Simulation summary

In on the Hf site in monoclinic HfO2 (P21/c) (net spin 1 μB at charge 0 and 0 μB at charge -1) was studied in HSE (remark: the same atoms are lower as another defect; such energies were too low in their lab check), where its vertical optical emission energy, conduction band to defect, charge 0 before capture equals 3.63 eV.